amorphous In-Ga-Zn oxide (In:Ga:Zn = 2:3:1), O atom (bonded to 1 In and 2 Ga at 1.83 to 2.12 Å), defect-free, quenched sample 3; r2SCAN (remark: such values missed their lab check; a learned potential made the glass); ¹⁷O NMR quadrupolar coupling parameter C_Q 5.75 MHz; quadrupolar asymmetry parameter ηQ 0.48
In-Zn-O in the amorphous phase (In:Zn at. ratio 5:1), O atom (bonded to 4 In; 2.78 Å from the defect) at an O vacancy holding one H (charge +1; as H on metal; the missing O was bonded to 4 In; nearest metals In at 2.0 Å, In at 2.4 Å, In at 2.5 Å, In at 2.7 Å and Zn at 3.1 Å); LAK on r²SCAN geometries (remark: such values missed their lab check; a learned potential made the glass); ¹⁷O NMR quadrupolar coupling parameter C_Q 2.43 MHz